Calculated properties

| Formula | Space group | Case | Method | Remark | Result |
|---|---|---|---|---|---|
| the reaction AlH(CH3)Cl* → AlHCl* + CH3* on Al/Ir-terminated IrAl(110) | - | - | rev-vdW-DF2 | - | Al-C distance in the transition state (breaking bond) 2.72 Å; magnitude of the transition state's imaginary frequency (rigid slab) 178 cm-1; net Bader charge on the adsorbate in the transition state 0.37 e; zero-point correction to the forward barrier -0.04 eV |
| amorphous Ga-Zn oxide (Ga:Zn = 2:1) | - | H atom (of a hydroxyl; nearest O at 1.048 and 1.45 Å; its O has Ga at 1.89 Å (which has 4 O), Ga at 1.89 Å (4 O)) at interstitial H (charge +1; as a hydroxyl; nearest metals Ga at 2.2 Å, Ga at 2.3 Å, Ga at 2.6 Å, Ga at 2.8 Å and Ga at 3.4 Å) | HSE06 on r2SCAN geometries | such values missed their lab check, which had only other elements; a learned potential made the glass | quadrupole coupling C_Q of ²H 0.107 MHz; field-gradient asymmetry η 0.26 |
| amorphous In-Ga-Zn oxide (In:Ga:Zn = 4:1:1) | - | In atom (bonded to 5 O at 2.06 to 2.19 Å) (the lower in coupling of 2 such), defect-free, quenched sample 1 | HSE06 on r2SCAN geometries | such values missed their lab check, which had only other elements; a learned potential made the glass | quadrupole coupling C_Q of ¹¹⁵In -151 MHz |
| amorphous MoO3 with 4.1 OH per nm² (a model of molybdenum's native oxide) | - | reaction O-H* + MoF6 → O-MoF5* + HF, 1.46 nm² cell, gas at 10 Pa | transition-state theory on r2SCAN+rVV10 | this method missed its lab check on sticking probabilities; a higher saddle may lie on the way; an unconfirmed saddle; an upper limit; from a constrained structure, not a true saddle; one patch of a glass that a learned potential made | log10 of the net rate per site in s⁻¹, ignoring competing reactions (150 °C) -7.8; log10 of the net rate per site in s⁻¹, ignoring competing reactions (250 °C) -6.3; log10 of the net rate per site in s⁻¹, ignoring competing reactions (350 °C) -5.3; log10 of the net rate per site in s⁻¹, ignoring competing reactions (450 °C) -4.5 |
| amorphous InGaZnO4 of low density (5.53 g/cm³) | - | O atom (bonded to 2 Ga and 1 Zn; 2.95 Å from the defect) at an O vacancy holding one H (charge -1; as H on metal; the missing O was bonded to 1 In and 2 Ga; nearest metals Ga at 1.6 Å, In at 2.3 Å, Ga at 2.6 Å, Zn at 3.5 Å and Ga at 3.5 Å) | HSE06 on r2SCAN geometries | such values missed their lab check; a learned potential made the glass; metals trap two of the electrons, and in HSE06 such forms are almost never as stable as charge +1; includes a lasting rearrangement of the glass | quadrupole coupling C_Q of ¹⁷O 5.30 MHz |
| amorphous In-Ga-Zn oxide (In:Ga:Zn = 1:3:6) | - | O atom (neighbours Ga at 1.90 Å (which has 4 O), Zn at 1.99 Å (4 O), Zn at 2.02 Å (4 O), Zn at 2.10 Å (5 O)), defect-free, quenched sample 4, 1 eV broadening, energy scale calibrated to ZnO's measured peak | r2SCAN with a full core hole | such values missed their lab check; a learned potential made the glass | onset of the O K-edge absorption (where the cross-section reaches 0.25 Mb) 532.37 eV; centroid of the O K-edge absorption (over 528 to 548 eV) 538.70 eV; peak energy of the O K-edge absorption (1st of 3 peaks) 535.2 eV; peak energy of the O K-edge absorption (2nd of 3 peaks) 538.1 eV; peak energy of the O K-edge absorption (3rd of 3 peaks) 542.1 eV |
| tungsten–gold neutral-atom pair in isolation | - | lowest state found, E(AB) − E(A) − E(B) | scalar-relativistic Hartree-Fock | not checked against measurements | interaction energy (1 Å apart) 314.5 eV |
| SrAu5 | P6/mmm | (0001) top surface, current in that plane and perpendicular to [11-20], single crystal with fully diffuse surfaces | r2SCAN + a Boltzmann size-effect model | not checked against measurements; its bulk resistivity comes from a calculation that missed its lab check | thin-film resistivity at 295 K (5 nm thick) 39.3 μΩ cm; thin-film resistivity at 295 K (10 nm thick) 31.9 μΩ cm; thin-film resistivity at 295 K (20 nm thick) 27.5 μΩ cm |
| electron-attachment-induced cleavage of vapor-phase SiH₂FBr into neutral SiH₂Br and the atomic fluorine anion | - | - | PBE0-D3(BJ)//ωB97X-D3(BJ) | not checked against measurements | thermochemical threshold energy at 0 K 3.03 eV |
| Si-Si bond cleavage in Si(SiH₃)(OH)₂-SiH₃ (a cluster model of silicon) by HCl in aqueous solution | - | 1 M pre-complexed etchant, +3 explicit H2O, direct reaction, no adduct formed | DLPNO-CCSD(T)/CBS//B3LYP-D4 plus ωB97M-V/SMD solvation | this method missed its lab check | Gibbs energy of the reactant complex relative to the separated reactants (25 °C) 8.4 kJ/mol; Gibbs energy of the transition state relative to the separated reactants (Si-Cl forms, Si-Si breaks and 3 H transfers, 25 °C) 115.4 kJ/mol; Gibbs energy of the product complex relative to the separated reactants (25 °C) -79.4 kJ/mol |
| reaction AlCpI2* → AlI2* + (Cp)* on Al/Ni-terminated NiAl(110) | - | - | RPBE//rev-vdW-DF2 | - | activation barrier from the adsorbed reactant 0.54 eV; energy of the transition state relative to the gas-phase reactant 0.21 eV |
| La₂RhSi₃ | P6/mmm | cell and coordinates from the r²SCAN meta-GGA | HSE06 + Boltzmann transport with a constant mean free path | the same calculation in r2SCAN missed its lab check | apparent carrier density from the size of the mean Hall coefficient at 295 K 0.765 ×10²² cm⁻³; Hall mobility at 295 K per nm of mean free path 2.52 cm²/(V s) |
| the gas-phase ion-pair formation e⁻ + Al(SiCl3)Cl2 → Al(SiCl3)Cl⁺ + Cl⁻ + e⁻ | - | - | B2GP-PLYP-D3(BJ)//ωB97X-D3(BJ) | not checked against measurements | thermochemical threshold energy at 0 K 8.50 eV |
| Ge₇Re₃ | Cmcm | r2SCAN-relaxed structure, a < b < c | LAK | - | ballistic conductance per area (across the (001) plane) 0.0594 ×10¹⁵ S/m²; ballistic conductance per area (across the (100) plane) 0.159 ×10¹⁵ S/m²; ballistic conductance per area (across the (010) plane) 0.0613 ×10¹⁵ S/m²; ballistic conductance per area (across the (110) plane) 0.150 ×10¹⁵ S/m²; ballistic conductance per area (across the (101) plane) 0.158 ×10¹⁵ S/m²; ballistic conductance per area (across the (011) plane) 0.0607 ×10¹⁵ S/m² |
| gaseous HfCl(OH) | - | name: chloro(hydroxo)hafnium | r2SCAN-D4//ωB97X-D3(BJ) | not checked against measurements; the spin-orbit correction may lower a closed shell slightly too much | vertical ionization energy 7.54 eV; adiabatic ionization energy 6.84 eV; vertical electron affinity 0.70 eV; adiabatic electron affinity 0.77 eV |
| gas-phase dissociative ionization e⁻ + MeSH → CH3 + SH⁺ + 2 e⁻ | - | parent molecule: methanethiol | CCSD(T)//ωB97X-D3(BJ) | not checked against measurements | thermochemical threshold energy at 0 K 13.44 eV |
| vacancy-compensated Sc-doped Pca2₁ Hf₀.₅Zr₀.₅O₂, Sc on 6.25% of cation sites and vacancies on 1.56% of O sites | - | (001) thin film under +1% biaxial strain, one quasirandom Hf₁₅Zr₁₅Sc₂O₆₃ supercell | LDA | not checked against measurements | mean static permittivity (at fixed strain) 23.4; static permittivity normal to the film (at fixed strain) 24.2; mean optical permittivity 5.28; static permittivity along the long axis a (at fixed strain) 20.6; static permittivity along b (at fixed strain) 25.5; static permittivity along the polar axis c (at fixed strain) 24.2 |
| ditantalum nitride | P-3m1 | randomly distributed N vacancies, 9% of N sites, equivalent to 3.0 per 100 total lattice sites, no thermal vibrations, isotropic average | r2SCAN + Kubo-Greenwood on PBEsol geometries | not checked against measurements; over 15% unsure, as the sampled cells differ | residual resistivity 48.0 μΩ cm; residual resistivity per defect concentration 16 μΩ cm per % of sites |
| the gas-phase dissociation GeMe3Cl⁺ → GeMe2Cl⁺ + CH3 | - | - | ωB97M-V//ωB97X-D3(BJ) | not checked against measurements | dissociation energy at 0 K 0.77 eV |
| pentatitanium trisilicide | P6₃/mcm | Li(Si) | r2SCAN | not checked against measurements | solution energy (against bulk Li and bulk Si) 3.60 eV |
| Mg:Hf₀.₅Zr₀.₅O₂ in the antipolar Pbca phase, 3.12 cation% Mg, with compensating V_O on 1.56% of O sites | - | on a (001) polar-phase template at -3% epitaxial strain, in its own energetically favored orientation, one Zr₁₆Hf₁₅MgO₆₃ quasirandom configuration | r2SCAN+rVV10 | - | mean Bader charge of Mg 1.77 e; mean Bader charge of Hf 2.72 e; mean Bader charge of Zr 2.68 e; mean Bader charge of O -1.36 e |
| baddeleyite-type hafnium oxide | - | Rh(Hf), spin state with total moment 1 μB for defect charge -2 and 0 μB for defect charge -3, metastable form of the defect at charge -3 | r2SCAN | a lower electronic state was found; such energies were too low in their lab check | vertical photoionization energy (electron release from charge -3) 2.62 eV |
| amorphous SiO₂ with 4.1×10¹⁴ OH/cm² | - | reaction Mo(CO)6 → Mo(CO)5* + CO at a full inhibitor layer of trimethoxy(propyl)silane (bound by Si(nPr)(OMe)3 + H* → SiC5H13O2* + CH4O; 2.8 per nm²), less one molecule per cell,, supercell area 1.45 nm², p_gas = 10 Pa | transition-state theory on ωB97M-V//r2SCAN+rVV10 | not checked against measurements; one patch of a glass that a learned potential made; the slab has a lower form; with estimated vibrations | log10 of the net rate per site in s⁻¹, ignoring competing reactions (150 °C) -6.3; log10 of the net rate per site in s⁻¹, ignoring competing reactions (250 °C) -5.3; log10 of the net rate per site in s⁻¹, ignoring competing reactions (350 °C) -4.5 |
| a-In–Ga–Zn–O with cation ratio In:Ga:Zn = 1:2:1 | - | In atom (neighbours O at 2.10, 2.12, 2.15, 2.17, 2.20 and 2.37 Å; nearest metal Zn at 2.89 Å; 5.36 Å from the defect) at an O vacancy holding one H (charge 0; as H on metal; the missing O was bonded to 2 In and 1 Ga; nearest metals Zn at 1.7 Å, Ga at 1.9 Å, In at 2.4 Å, In at 2.5 Å and In at 3.8 Å) | HSE06 on r2SCAN geometries | a learned potential made the glass; it may ionize in a larger cell; this form is never the stable one in HSE06 | net s spin on the atom (in its PAW sphere) 0.006 electrons; net p spin on the atom (in its PAW sphere) 0.003 electrons; net d spin on the atom (in its PAW sphere) 0.001 electrons |
| amorphous ternary oxide containing indium and zinc in a mole ratio of 1 to 3 | - | In atom (bonded to 6 O at 2.11 to 2.29 Å), pristine structure from quench run 4 | LAK on r2SCAN geometries | such values missed their lab check, which had only other elements; a learned potential made the glass | quadrupole coupling C_Q of ¹¹⁵In 139 MHz |
| Si–N bond-breaking reaction between H₃PO₄ and Si(NH₂)₂F-NHSiH₃ (silicon nitride in the cluster approximation) under aqueous conditions | - | 6 additional explicit H₂O, etchant at 1 mol L⁻¹, associative reaction path | r2SCAN-D4/SMD//B3LYP-D4 | this method missed its lab check | Gibbs energy of the reactant complex relative to the separated reactants (25 °C) -3.5 kJ/mol; Gibbs energy of the first transition state relative to the separated reactants (Si-O forms, 25 °C) 3.4 kJ/mol; Gibbs energy of the first intermediate relative to the separated reactants (adduct, 25 °C) -49.6 kJ/mol; Gibbs energy of the second transition state relative to the separated reactants (H transfer, 25 °C) -48.4 kJ/mol; Gibbs energy of the second intermediate relative to the separated reactants (adduct, 25 °C) -71.4 kJ/mol; Gibbs energy of the third transition state relative to the separated reactants (Si-O forms, 25 °C) -37.9 kJ/mol |
| clean 2×1-reconstructed Si(001) surface with one Ge impurity just beneath the reaction site | - | reaction SiH4(g) → SiH3* + H* (dissociative adsorption) at the two atoms of one dimer (bare Si and bare Si), surface cell area 2.36 nm² | RPBE//r2SCAN+rVV10 | not checked against measurements | adsorption energy before reaction (negative if bound) 0.00 eV; reaction energy (from the separated reactants to the product) -1.69 eV |
| gaseous BMeCl2 | - | name: dichloro(methyl)borane | r2SCAN-D4//ωB97X-D3(BJ) | not checked against measurements; the ion is at best metastable | adiabatic electron affinity 0.20 eV; anion vertical detachment energy 1.27 eV |
| CH₂CCH₂* → CH₂CCH* + H* on the N-terminated ε-TaN(10-11) surface | - | - | r2SCAN+rVV10//rev-vdW-DF2 | not checked against measurements | reaction energy (each species adsorbed separately) -0.81 eV |
| a-In–Ga–Zn–O with cation ratio In:Ga:Zn = 4:2:3 | - | Zn atom (bonded to 4 O; 3.08 Å from the defect) at an O vacancy holding two H (charge 0; as two H on metals; the missing O was bonded to 3 In; nearest metals In at 2.0 Å, In at 2.2 Å, In at 2.3 Å, Ga at 3.0 Å and Zn at 3.1 Å) | r2SCAN | such values missed their lab check; a learned potential made the glass | quadrupole coupling C_Q of ⁶⁷Zn 24.2 MHz; field-gradient asymmetry η 0.35 |
| coincidence interface of Cu(111) with W(110) | - | commensurate 10:8 supercell, rotated 5.3°, with W strained -0.3%/-2.3% | PBEsol | the same calculation in r2SCAN missed its lab check; an idealized interface | work of adhesion 4.01 J/m² |
| gaseous RuBr2(CO)⁺ | - | quartet, cation of: dibromo(carbonyl)ruthenium | r2SCAN-D4//ωB97X-D3(BJ) | a ground state's spin is unsure | electronic energy of the doublet relative to the quartet 0.14 eV |